CoAl [Pm-3m], Ar trapped at a vacancy of Co, Ar next to 8 Al and 6 Co; r2SCAN+rVV10 on rescaled r2SCAN geometries (remark: not checked against measurements; run without spin, though r2SCAN would give the crystal moments; the small cell strains the interstitial, raising its energy); binding energy of interstitial Ar to the vacancy (positive if they attract, without zero-point energy): 5.36 eV; binding energy of interstitial Ar to the vacancy (positive if they attract, with zero-point energy from r2SCAN): 5.39 eV
RhAl (rhodium aluminide) [Pm-3m], Ar bound to the Rh vacancy, Ar adjacent to 8 Al and 6 Rh; PBEsol on rescaled r2SCAN geometries (remark: not checked against measurements; the small cell strains the interstitial, raising its energy); binding energy of interstitial Ar to the vacancy (positive if they attract, without zero-point energy): 6.15 eV; binding energy of interstitial Ar to the vacancy (positive if they attract, with zero-point energy from r2SCAN): 6.16 eV